DFT results

## cubic Sc2NF3 (space group Pn-3m, no. 224)
G0W0@r²SCAN results
minimum direct G0W0 band gap (r2SCAN starting point): 3.41 eV
r2SCAN-based G0W0 direct–fundamental gap difference: 0.00 eV

## orthorhombic YScO2Te (space group Cmcm, no. 63)
DFT-r2SCAN results
ion-clamped dielectric constant (r²SCAN): 7.17

## trigonal Ba5Ta2Sb2O15 (space group P-3m1, no. 164)
DFT-r2SCAN results
mean atomic volume: 14.4 Å³ per atom

## rhombohedral Rh4As3Te2 (space group R3m, no. 160), (0001) surface
learned potential, on a structure that it relaxed and DFT didn't results
oxygen adatom adsorption energy E_ad predicted by an ML potential on its own relaxed structure: 2.33 eV
OOH adsorption energy from relaxation with a machine-learned potential: 4.64 eV
oxygen adsorption energy minus OOH adsorption energy, relaxed and evaluated with a machine-learning interatomic potential: -2.32 eV